| Formula | Space group | Functional | Remark | Result |
|---|---|---|---|---|
| silver indium gallium oxide (Ag3InGa2O6) | C2/m | MACE-MPA-0 (machine-learned potential) | - | shear modulus (Hill average) 48.28 GPa; Young's modulus (Hill average) 128.0 GPa; highest zone-centre vibration of the computed cell 585.0 cm⁻¹; energy of mixing from AgInO2 and AgGaO2 in the R-3m structure 12.27 meV/atom; Poisson's ratio (Hill average) 0.326; longitudinal speed of sound in a polycrystal 5.187 km/s |
| Au4Te2SeS | Cm | PET-MAD-S 1.6 (machine-learned potential) | - | shear modulus (Hill average) 7.32 GPa; Young's modulus (Hill average) 20.24 GPa; highest zone-centre vibration of the computed cell 237.6 cm⁻¹; energy of mixing from Au2TeS and Au2TeSe in the Cmc21 structure 2.185 meV/atom; Poisson's ratio (Hill average) 0.382; longitudinal speed of sound in a polycrystal 2.036 km/s |
| strontium calcium zinc arsenide (SrCaZnAs2) | Cmc21 | PET-OMAD-S (machine-learned potential) | - | shear modulus (Hill average) 30.46 GPa; Young's modulus (Hill average) 74.64 GPa; Poisson's ratio (Hill average) 0.225; longitudinal speed of sound in a polycrystal 4.282 km/s; transverse speed of sound in a polycrystal 2.551 km/s; elastic Debye temperature 290.1 K |
| yttrium lithium antimonide (Y2LiSb4) | P-4m2 | PET-OMAD-S (machine-learned potential) | - | shear modulus (Hill average) 30.08 GPa; Young's modulus (Hill average) 76.65 GPa; elastic constant C11 110.1 GPa; elastic constant C12 46.44 GPa; elastic constant C13 40.00 GPa; elastic constant C33 61.57 GPa |
| Hg4S3Te | Cm | PET-OMat-S (machine-learned potential) | - | shear modulus (Hill average) 12.64 GPa; Young's modulus (Hill average) 34.46 GPa; Poisson's ratio (Hill average) 0.363; longitudinal speed of sound in a polycrystal 2.845 km/s; transverse speed of sound in a polycrystal 1.319 km/s; elastic Debye temperature 143.4 K |
| BaScGeF | P4/nmm | SevenNet-0 (machine-learned potential) | - | shear modulus (Hill average) 20.29 GPa; Young's modulus (Hill average) 54.37 GPa; elastic constant C11 79.39 GPa; elastic constant C12 47.88 GPa; elastic constant C13 47.71 GPa; elastic constant C33 66.16 GPa |
| ZrAl2Mn3 | P4/mmm | PET-OMat-S (machine-learned potential) | doubtful: it relaxed to a cell whose proportions differ from the given one's by over 8% | shear modulus (Hill average) 34.10 GPa; Young's modulus (Hill average) 92.06 GPa; elastic constant C11 120.6 GPa; elastic constant C12 115.2 GPa; elastic constant C13 62.30 GPa; elastic constant C33 201.2 GPa |
| RbScGeBr6 | P312 | PET-OMat-S (machine-learned potential) | - | shear modulus (Hill average) 4.56 GPa; Young's modulus (Hill average) 12.12 GPa; elastic constant C11 25.75 GPa; elastic constant C12 14.53 GPa; elastic constant C13 7.99 GPa; elastic constant C33 10.40 GPa |
| strontium silver hafnium selenide (Sr2Ag2HfSe5) | C2/m | PET-MAD-S 1.6 (machine-learned potential) | - | shear modulus (Hill average) 26.67 GPa; Young's modulus (Hill average) 69.17 GPa; Poisson's ratio (Hill average) 0.297; longitudinal speed of sound in a polycrystal 3.817 km/s; transverse speed of sound in a polycrystal 2.052 km/s; elastic Debye temperature 232.4 K |
| K2HgBrCl3 | Cm | PET-OMat-S+D3(BJ) (machine-learned potential) | - | shear modulus (Hill average) 6.34 GPa; Young's modulus (Hill average) 16.32 GPa; highest zone-centre vibration of the computed cell 232.9 cm⁻¹; Poisson's ratio (Hill average) 0.287; longitudinal speed of sound in a polycrystal 2.373 km/s; transverse speed of sound in a polycrystal 1.297 km/s |